Relaxed structures from a DFT study of these cases:
- rock-salt CaO with 4 Be for Ca in 16 formula units; one quasi-random cell, stress-free
- wurtzite CaO with 4 Be for Ca in 16 formula units; one quasi-random cell, stress-free
- wurtzite BeO; stress-free

They can include metastable forms, forms that only their symmetry keeps from distorting, and reference structures, such as a clean host or a free molecule. Many lattices were held, and may come from another functional. Learned potentials proposed many of the starting structures, and made any amorphous part.

A crystal, started in the rock salt structure (4 Be, 12 Ca and 16 O atoms), loosely relaxed in PBEsol with the lattice free:
32
Lattice="4.7999 4.8628 4.7445 4.751 4.8613 -4.6939 -4.484 4.5448 -4.743" pbc="T T T"
O 0.771 9.566 -7.395
Be 2.076 8.842 -6.72
O 2.521 9.36 -5.3
Ca -1.937 7.082 -4.807
Ca 0.048 4.762 -4.691
Ca 2.49 7.078 -4.669
Ca 0.333 9.4 -4.693
O 4.915 6.976 -4.562
O 0.237 7.059 -4.524
O 4.795 11.54 -4.415
Be -3.761 5.205 -4.191
Be 4.298 11.114 -2.92
Ca 2.728 4.645 -2.549
O 2.952 11.802 -2.463
O 0.457 4.648 -2.406
O 0.49 9.41 -2.446
O 4.89 9.755 -2.414
O -2.135 2.521 -2.344
Ca 0.14 6.954 -2.3
Ca 4.821 7.446 -2.271
Ca 7.23 9.808 -2.293
O 2.437 7.543 -2.216
Be 1.852 8.993 -1.802
O 2.23 9.506 -0.323
Ca 0.12 4.531 -0.182
O 2.537 4.826 -0.126
Ca 7.098 7.267 -0.149
O 4.783 7.224 0.035
O 7.103 9.647 -0.034
Ca 2.332 7.173 0.158
O 2.389 2.729 2.285
Ca 5.006 7.183 2.352

A crystal, started in the rock salt structure (4 Be, 12 Ca and 16 O atoms), loosely relaxed in PBEsol with the lattice free:
32
Lattice="4.8727 4.821 4.8939 4.7197 4.7256 -4.6446 -4.6312 4.4843 -4.7982" pbc="T T T"
Be 1.809 8.703 -7.546
O 2.093 7.185 -6.962
O 0.444 8.995 -6.747
Be 0.685 7.484 -6.272
O 0.267 7.001 -4.853
Ca -0.015 4.553 -4.653
Ca -2.272 6.717 -4.698
Ca 2.523 11.577 -4.733
Ca 2.668 7.041 -4.484
O -2.24 4.484 -4.157
O 2.66 9.432 -4.043
Be 3.234 9.991 -2.639
Ca 0.15 6.846 -2.466
O 0.389 4.563 -2.369
Ca 0.087 2.273 -2.257
Ca 2.674 4.465 -2.339
O 2.559 6.717 -2.317
Ca 4.863 7.017 -2.27
Ca 6.948 9.589 -2.254
O 7.126 7.316 -2.222
O 4.623 9.404 -2.157
O 2.64 11.392 -2.198
O 0.085 7.271 -0.269
Ca 0.186 4.738 -0.083
Ca 2.416 7.178 -0.135
O 0.145 2.511 0.022
O 2.499 4.79 0.115
O 7.499 9.43 0.121
O 4.838 7.106 0.162
Ca 4.838 4.869 0.406
O 4.52 4.783 2.692
Be 4.186 4.245 4.134

A crystal, started in the rock salt structure (4 Be, 12 Ca and 16 O atoms), loosely relaxed in PBEsol with the lattice free:
32
Lattice="4.6713 4.6388 4.4694 4.9145 4.8842 -4.9581 -4.4147 4.6279 -4.715" pbc="T T T"
O 0.739 9.36 -7.654
O -1.639 7.14 -7.195
Be 2.141 8.842 -7.006
O 2.577 9.437 -5.608
O 0.228 6.994 -5.168
Ca 5.05 9.712 -5.079
Ca 2.782 11.673 -5.141
O 4.987 7.499 -5.016
Ca 0.393 9.372 -4.967
Ca 2.752 7.202 -4.94
O 3.021 4.819 -4.73
Be 4.737 13.477 -4.565
O 0.662 9.34 -2.759
Ca 4.99 7.232 -2.748
O 5.111 9.811 -2.702
Ca 0.166 7.021 -2.571
O 2.528 7.363 -2.61
O 0.476 4.776 -2.549
Ca 0.279 2.449 -2.376
O -2.067 2.574 -2.354
Ca 2.652 4.801 -2.436
Be 2.061 8.885 -2.157
Be 4.389 11.135 -2.222
O 2.713 9.367 -0.837
Ca 4.92 9.347 -0.351
O 4.898 7.078 -0.342
O 0.175 7.217 -0.286
Ca 2.278 2.282 -0.056
O 2.508 4.851 -0.131
Ca 2.481 7.214 -0.127
O 2.326 2.613 2.21
Ca 2.494 4.836 2.223

A crystal, started in the rock salt structure (4 Be, 12 Ca and 16 O atoms), loosely relaxed in PBEsol with the lattice free:
32
Lattice="4.7405 4.6587 4.6205 4.8066 4.8825 -4.9113 -4.5007 4.6429 -4.8449" pbc="T T T"
O 2.275 7.471 -7.5
O 0.484 9.144 -7.239
Be 1.972 8.839 -6.74
O 2.532 9.281 -5.396
Ca 2.641 11.753 -5.095
Ca 4.859 9.537 -4.974
Ca -2.034 7.093 -4.792
O 5.03 11.876 -4.8
Ca 0.048 4.792 -4.739
Ca 2.526 6.959 -4.719
Ca 0.27 9.35 -4.716
O 0.222 7.082 -4.6
Be 5.485 12.467 -3.454
O 2.586 11.45 -2.727
Ca 4.901 6.966 -2.598
O 7.143 7.383 -2.58
O 4.58 9.39 -2.631
Ca -0.059 2.531 -2.49
Ca 2.558 4.537 -2.511
O 2.608 6.77 -2.545
Ca 7.031 9.625 -2.528
O 0.268 4.707 -2.381
Ca 0.184 7.059 -2.363
Be 3.189 10.055 -2.299
Be 0.906 9.951 -1.12
O 2.446 9.524 -0.916
Ca 2.526 7.11 -0.383
O 0.161 2.024 -0.164
O 4.785 7.053 -0.171
O 6.97 9.382 -0.243
O 2.43 4.718 -0.05
O 4.593 4.851 2.468

A crystal, started in the rock salt structure (4 Be, 12 Ca and 16 O atoms), relaxed in PBEsol with the lattice free:
32
Lattice="4.741 4.4302 4.6371 4.5904 4.7883 -4.8456 -4.8435 4.8905 -4.9959" pbc="T T T"
Be 0.371 8.991 -8.851
Ca -0.182 9.389 -5.487
O -0.175 7.077 -5.405
O 4.456 7.429 -5.006
Ca 2.219 7.143 -4.843
Ca 4.394 9.657 -4.824
O 2.052 9.577 -4.728
O -2.679 4.756 -4.284
Be 1.364 10.115 -3.437
Be -1.985 5.469 -3.039
O -2.377 6.978 -2.767
O 4.46 4.763 -2.709
Ca 4.54 7.02 -2.706
Ca 2.233 4.637 -2.645
O -0.526 5.013 -2.592
O 4.768 9.528 -2.601
O 6.639 11.436 -2.573
Ca -0.413 2.613 -2.452
O 2.227 6.888 -2.536
Ca 0.07 7.361 -2.497
Be 5.181 10.988 -2.146
Ca 2.123 2.19 -0.344
O 4.569 6.942 -0.318
Ca 4.483 9.216 -0.348
O 6.701 9.224 -0.289
O 2.274 4.534 -0.245
Ca 2.296 6.852 -0.212
Ca 6.988 7.001 -0.249
O 0.032 7.353 -0.213
O 4.771 4.68 1.904
O 6.579 6.683 2.044
Ca 2.474 4.422 2.178

A crystal, started in the wurtzite structure (4 Be, 12 Ca and 16 O atoms), loosely relaxed in PBEsol with the lattice free:
32
Lattice="7.4206 -0.0432 0.1703 0.0678 6.8242 4.7442 0.1427 -6.6415 4.4859" pbc="T T T"
Ca 0.13 -2.093 2.188
Ca 1.927 0.746 2.159
Ca 3.874 -2.277 2.303
O 4.637 2.239 2.296
O 5.735 -0.581 2.491
O 7.361 1.857 2.51
O 2.015 -1.297 2.709
Be 5.877 1.12 2.883
Be 1.267 5.675 4.09
O 1.19 -6.358 4.446
O 5.404 -5.105 4.38
Ca 3.817 2.458 4.425
O 0.145 4.622 4.434
O 2.092 0.96 4.607
O 5.751 1.271 4.567
Ca 0.338 2.294 4.588
Ca 7.472 -4.448 4.689
O 4.026 -2.69 4.687
O 4.167 4.716 4.703
Ca 5.535 -0.975 4.764
Ca 2.074 -1.368 4.967
Ca 5.852 6.222 4.972
O 7.363 -2.232 5.055
Be 4.629 -4.044 5.227
O 3.741 2.47 6.614
Ca 5.583 1.457 6.928
O 0.229 2.496 6.895
Ca 2.101 1.203 7.021
Ca 6.484 -2.688 7.146
O 5.215 -0.755 7.071
O 2.436 -1.086 7.361
Be 3.929 -1.288 7.823

A crystal, started in the wurtzite structure (4 Be, 12 Ca and 16 O atoms), loosely relaxed in PBEsol with the lattice free:
32
Lattice="7.629 0.0107 0.0616 0.058 6.4931 4.6115 0.0396 -6.565 4.6876" pbc="T T T"
Ca 3.836 -2.251 1.817
O 1.884 -1.226 1.757
Ca 2.03 1.026 1.821
O 5.921 -0.646 2.127
Ca 7.597 -2.207 2.246
O 7.502 1.849 2.204
Be 6.426 0.758 2.695
Ca 4.017 2.059 4.025
O 3.929 4.316 4.026
O 4.087 -2.551 4.087
O 2.135 0.82 4.089
O 6.007 1.015 4.223
Ca 5.676 5.704 4.338
O 1.355 -6.119 4.443
O 5.201 -5.046 4.419
Ca 2.173 -1.375 4.399
O 0.105 -2.32 4.49
Ca 0.355 2.078 4.468
O 0.214 4.412 4.463
Ca 7.384 -4.53 4.587
Ca 5.768 -1.198 4.638
Be 1.335 5.47 4.863
Be 4.301 -3.853 4.964
O 3.79 2.118 6.204
O 3.644 -3.795 6.454
O 2.335 -1.388 6.618
Ca 5.69 1.229 6.717
O 0.147 2.06 6.742
O 6.094 -0.912 6.831
Ca 0.219 -2.238 6.852
Ca 2.148 0.845 6.968
Be 3.406 -2.348 7.222

A crystal, started in the wurtzite structure (4 Be, 12 Ca and 16 O atoms), loosely relaxed in PBEsol with the lattice free:
32
Lattice="6.7877 0.5154 0.1475 0.5641 6.9465 4.5923 -0.3284 -6.8531 4.4914" pbc="T T T"
O 1.999 -1.007 1.687
Ca 1.597 1.162 1.732
Ca 3.864 -2.292 1.888
Ca 0.496 -2.64 2.081
O 6.253 2.318 2.142
O 5.363 -0.398 2.309
Be 5.422 1.138 2.751
Ca 3.079 2.92 4.039
Ca 2.175 -0.917 4.131
O 4.551 4.805 4.136
O 3.88 -2.51 4.232
O 1.497 1.197 4.157
O 4.855 1.439 4.225
Ca 6.437 3.128 4.258
O 3.925 -5.147 4.361
O 0.404 -2.34 4.354
O 1.164 4.617 4.35
Ca 5.841 -3.91 4.484
Ca 5.262 -0.768 4.613
Ca 6.016 6.745 4.65
Be 1.924 5.954 4.794
Be 3.265 -3.824 4.936
O 2.386 -3.795 6.232
O 2.879 2.904 6.338
O 2.841 -0.683 6.437
Ca 1.494 1.175 6.537
Ca 0.936 -2.123 6.578
O 6.348 3.073 6.63
Ca 4.607 1.549 6.681
O 5.497 -0.574 6.859
Be 4.084 -1.259 7.262
O 0.997 0.464 8.739

A crystal, started in the wurtzite structure (4 Be, 12 Ca and 16 O atoms), loosely relaxed in PBEsol with the lattice free:
32
Lattice="7.5764 -0.0284 -0.0165 -0.0345 6.7046 4.7655 0.0144 -6.683 4.7352" pbc="T T T"
Ca 3.932 -1.962 2.188
Ca 1.842 1.041 2.153
Ca 0.203 -2.054 2.382
O 7.284 1.833 2.442
O 5.914 -0.666 2.453
O 2.084 -1.025 2.757
Be 6.287 0.767 3.017
O 2.309 2.985 3.169
Be 2.828 4.392 3.553
Be 4.411 -4.068 3.829
O 5.268 -5.275 4.298
O 4.144 -2.657 4.408
Be 1.142 5.868 4.357
O 5.858 1.07 4.537
Ca 5.664 5.865 4.563
Ca 3.831 2.225 4.708
O 3.892 4.517 4.682
O 1.247 -6.059 4.775
Ca 7.273 -4.521 4.788
Ca 0.466 2.287 4.766
O 0.163 4.715 4.801
O 0.187 -2.331 4.895
Ca 5.816 -1.265 4.904
Ca 2.232 -1.35 4.952
O 2.131 0.859 5.18
Ca 5.868 1.189 6.856
O 3.945 2.459 7.047
O 6.102 -0.962 7.109
O 0.151 2.396 7.092
Ca 0.152 -2.463 7.209
Ca 2.058 1.158 7.398
O 1.971 -1.109 7.72

A crystal, started in the wurtzite structure (4 Be, 12 Ca and 16 O atoms), loosely relaxed in PBEsol with the lattice free:
32
Lattice="7.5355 0.3334 -0.0453 0.2519 6.821 4.6815 -0.324 -6.6651 4.5167" pbc="T T T"
O 4.176 2.003 1.728
Ca 3.64 -2.206 1.778
O 1.694 -1.155 1.768
Ca 2.083 1.071 1.799
Ca 7.316 -1.921 2.003
O 0.474 2.56 2.031
O 5.338 -0.558 2.062
Be 5.145 0.968 2.464
O 5.182 -4.976 4.02
O 5.527 1.332 3.966
Ca 3.598 2.655 3.954
O 1.922 1.014 4.145
Ca 7.529 2.508 4.103
O 1.045 -6.14 4.205
O 3.834 -2.624 4.152
O 4.123 4.84 4.152
Ca 7.161 -4.084 4.322
O -0.115 -2.097 4.349
Ca 1.979 -1.231 4.278
Ca 5.34 -0.96 4.441
Ca 5.809 6.312 4.439
O 0.314 4.88 4.455
Be 4.201 -4.032 4.784
Be 1.449 5.905 4.906
O 3.576 2.53 6.134
O 2.303 -1.097 6.487
Ca 5.471 1.599 6.473
O 7.476 2.687 6.466
Ca 0.18 -1.963 6.712
O 5.107 -0.643 6.679
Ca 1.945 1.175 6.652
Be 3.688 -1.276 7.193

A crystal, started in the wurtzite structure (4 Be, 12 Ca and 16 O atoms), loosely relaxed in PBEsol with the lattice free:
32
Lattice="6.1693 0.7256 -0.2698 0.4132 6.4337 5.6833 -0.8381 -6.2218 5.4534" pbc="T T T"
O 1.858 -1 1.553
O 6.158 2.866 1.782
O 4.529 0.645 1.892
Be 4.795 2.176 2.131
Ca 2.132 1.143 2.253
Ca -0.037 -1.725 2.612
O 3.555 3.048 2.685
Ca 3.256 -2.249 2.801
O 3.538 -4.311 4.21
O 4.904 -1.262 4.329
O 1.947 -2.187 4.627
O 2.853 4.833 4.644
O 1.865 0.948 4.652
Be 2.269 -3.673 4.903
Ca 5.426 -3.304 4.938
Ca 3.411 2.6 4.952
O 1.317 -4.814 5.315
Ca 0.392 -0.774 5.494
Ca 3.342 -0.503 5.647
O 0.333 4.4 5.623
Ca 4.44 6.33 5.555
O 5.102 1.497 5.657
Be 1.815 4.973 5.825
Ca 0.645 2.228 6.19
O 2.745 2.429 7.184
O 0.936 -0.881 7.699
Ca 4.703 1.439 7.811
O 3.625 -0.54 8.065
O -0.068 2.437 8.344
Be 2.369 -1.582 8.413
Ca -0.538 -2.273 8.73
Ca 1.803 1.026 8.716

A crystal, started in the wurtzite structure (4 Be, 12 Ca and 16 O atoms), loosely relaxed in PBEsol with the lattice free:
32
Lattice="6.6619 1.3782 -0.0179 1.1815 7.1508 4.6923 -1.202 -7.0692 4.5783" pbc="T T T"
Ca 2.041 1.064 2.193
O 3.776 2.798 2.155
Ca 0.024 -2.468 2.288
Ca 3.314 -2.02 2.281
O 0.461 2.565 2.347
O 4.476 0.193 2.41
O 1.502 -0.964 2.662
Be 4.677 1.712 2.865
Be 2.316 6.379 4.182
O 3.769 -4.733 4.381
O 5.1 1.998 4.376
Ca 3.175 3.428 4.365
Ca 6.551 3.705 4.418
O 4.72 5.263 4.387
O 0.404 -6.418 4.499
O 1.304 5.206 4.614
Ca 5.531 -3.275 4.659
O -0.389 -2.448 4.692
Ca 4.23 -0.128 4.715
O 2.032 1.229 4.676
O 3.277 -2.224 4.825
Ca 1.323 -1.003 4.79
Ca 5.755 7.379 4.847
Be 3.051 -3.711 5.324
O 3.203 3.316 6.591
O 6.617 3.93 6.833
Ca -0.332 -2.438 6.945
Ca 5.08 2.2 6.885
Ca 2.007 1.436 6.958
O 4.177 0.029 7.076
O 1.597 -0.985 7.199
Be 3.154 -1.107 7.602
